Ti11Ir4Ga9 (Cmmm) was studied in r2SCAN meta-GGA, where its 3d-projected electron count per Ti site in the occupied bands equals 2.9, its normalized first moment of the occupied Ti 3d projected density of states about E$_F$ equals -2.12 eV, its 5d-projected electron count per Ir site in the occupied bands equals 7.9, its normalized first moment of the occupied Ir 5d projected density of states about E$_F$ equals -3.78 eV, its 4s-projected electron count per Ga site in the occupied bands equals 1.2 and its normalized first moment of the occupied Ga 4s projected density of states about E$_F$ equals -7.05 eV.

Within r2SCAN meta-GGA, La2Pt4As3P (P-4m2) is found to have a 4s-projected electron count per As site in the occupied bands of 1.6, a normalized first moment of the occupied As 4s projected density of states about E$_F$ of -11.97 eV, a 4p-projected electron count per As site in the occupied bands of 3.5, a normalized first moment of the occupied As 4p projected density of states about E$_F$ of -4.58 eV, a 3p-projected electron count per P site in the occupied bands of 3.5 and a normalized first moment of the occupied P 3p projected density of states about E$_F$ of -4.59 eV.

Nd$_3$Co$_4$Sn$_{13}$ (Pm$\bar{3}$n) was studied in r2SCAN meta-GGA, where its 5d-projected electron count per Nd site in the occupied bands equals 2.4, its normalized first moment of the occupied Nd 5d projected density of states about E$_F$ equals -2.83 eV, its 3d-projected electron count per Co site in the occupied bands equals 8.1, its normalized first moment of the occupied Co 3d projected density of states about E$_F$ equals -1.64 eV, its 5s-projected electron count per Sn site in the occupied bands equals 1.5 and its normalized first moment of the occupied Sn 5s projected density of states about E$_F$ equals -7.28 eV.

Within r2SCAN meta-GGA, Mo$_2$Cu$_3$Ga$_8$ (I$\bar{4}$3d) is found to have a 4p-projected electron count per Ga site in the occupied bands of 2.1 and a normalized first moment of the occupied Ga 4p projected density of states about E$_F$ of -3.90 eV.

Within r2SCAN meta-GGA, LaB2O4F (Pbca) is found to have a 2p-projected electron count per O site in the occupied bands of 4.8, an O 2p-band center vs. VBM (occupied states) of -2.61 eV, a 2p-projected electron count per F site in the occupied bands of 5.5 and a F 2p-band center vs. VBM (occupied states) of -2.39 eV.

Within r2SCAN meta-GGA, YRuRhGa$_2$ (I$\bar{4}$m2) is found to have a 4s-projected electron count per Ga site in the occupied bands of 1.1, a normalized first moment of the occupied Ga 4s projected density of states about E$_F$ of -6.99 eV, a 4p-projected electron count per Ga site in the occupied bands of 2.2 and a normalized first moment of the occupied Ga 4p projected density of states about E$_F$ of -2.91 eV.

Within r2SCAN meta-GGA, GdPdAl (Pnma) is found to have a 3p-projected electron count per Al site in the occupied bands of 2.2 and a normalized first moment of the occupied Al 3p projected density of states about E$_F$ of -2.67 eV.

C4H16Cl2N2O10 (P21/c) was studied in r2SCAN+rVV10, where its 2p-projected electron count per C site in the occupied bands equals 2.9, its C 2p-band center vs. VBM (occupied states) equals -4.25 eV, its 1s-projected electron count per H site in the occupied bands equals 0.5, its H 1s-band center vs. VBM (occupied states) equals -5.19 eV, its 2p-projected electron count per O site in the occupied bands equals 4.8 and its O 2p-band center vs. VBM (occupied states) equals -2.64 eV.

Within r2SCAN+U, TlPu$_3$Br$_8$ (R$\bar{3}$m) is found to have a 6s-projected electron count per Tl site in the occupied bands of 2.0, a normalized first moment of the occupied Tl 6s projected density of states about E$_F$ of -6.15 eV, a 6p-projected electron count per Tl site in the occupied bands of 0.7, a 6d-projected electron count per Pu site in the occupied bands of 1.4, a 5f-projected electron count per Pu site in the occupied bands of 5.7 and a normalized first moment of the occupied Pu 5f projected density of states about E$_F$ of -1.07 eV.

rhombohedral NiSiF6 (R-3) was studied in r2SCAN+U, where its 3d-projected electron count per Ni site in the occupied bands equals 8.1, its Ni 3d-band center vs. VBM (occupied states) equals -1.48 eV, its 3p-projected electron count per Si site in the occupied bands equals 0.6, its Si 3p-band center vs. VBM (occupied states) equals -5.40 eV, its 2p-projected electron count per F site in the occupied bands equals 5.7 and its F 2p-band center vs. VBM (occupied states) equals -3.13 eV.

Within r2SCAN meta-GGA, Ba$_2$Ag$_3$InSn$_4$ (P$\bar{4}$m2) is found to have a 5p-projected electron count per In site in the occupied bands of 2.2, a normalized first moment of the occupied In 5p projected density of states about E$_F$ of -3.54 eV, a 5s-projected electron count per Sn site in the occupied bands of 1.6, a normalized first moment of the occupied Sn 5s projected density of states about E$_F$ of -7.19 eV, a 5p-projected electron count per Sn site in the occupied bands of 3.2 and a normalized first moment of the occupied Sn 5p projected density of states about E$_F$ of -2.37 eV.

CeZn$_2$Al$_2$ (I4/mmm) was studied in r2SCAN meta-GGA, where its 5d-projected electron count per Ce site in the occupied bands equals 2.6, its normalized first moment of the occupied Ce 5d projected density of states about E$_F$ equals -2.04 eV, its 4f-projected electron count per Ce site in the occupied bands equals 1.1, its normalized first moment of the occupied Ce 4f projected density of states about E$_F$ equals -0.36 eV, its 3d-projected electron count per Zn site in the occupied bands equals 9.9 and its normalized first moment of the occupied Zn 3d projected density of states about E$_F$ equals -7.57 eV.

Within r2SCAN meta-GGA, YRhTeO$_6$ (P$\bar{3}$1c) is found to have a 4d-projected electron count per Y site in the occupied bands of 1.0, an Y 4d-band center vs. VBM (occupied states) of -4.36 eV, a 4d-projected electron count per Rh site in the occupied bands of 7.3, a Rh 4d-band center vs. VBM (occupied states) of -2.05 eV, a 5s-projected electron count per Te site in the occupied bands of 0.8 and a Te 5s-band center vs. VBM (occupied states) of -10.43 eV.

Sc$_3$MnIn$_3$Ge$_2$ (P$\bar{6}$2m) was studied in r2SCAN meta-GGA, where its 3d-projected electron count per Sc site in the occupied bands equals 1.9, its normalized first moment of the occupied Sc 3d projected density of states about E$_F$ equals -1.87 eV, its 3d-projected electron count per Mn site in the occupied bands equals 5.7, its normalized first moment of the occupied Mn 3d projected density of states about E$_F$ equals -2.62 eV, its 5s-projected electron count per In site in the occupied bands equals 1.1 and its normalized first moment of the occupied In 5s projected density of states about E$_F$ equals -6.37 eV.

Mn$_2$HfTiO$_6$ (R3) was studied in r2SCAN+U, where its 2p-projected electron count per O site in the occupied bands equals 5.0 and its O 2p-band center vs. VBM (occupied states) equals -3.52 eV.

Within r2SCAN meta-GGA, La$_3$Rh$_4$P$_4$ (Immm) is found to have a 5d-projected electron count per La site in the occupied bands of 2.1, a normalized first moment of the occupied La 5d projected density of states about E$_F$ of -3.06 eV, a 4f-projected electron count per La site in the occupied bands of 0.2, a normalized first moment of the occupied La 4f projected density of states about E$_F$ of -2.06 eV, a 4d-projected electron count per Rh site in the occupied bands of 8.3 and a normalized first moment of the occupied Rh 4d projected density of states about E$_F$ of -2.98 eV.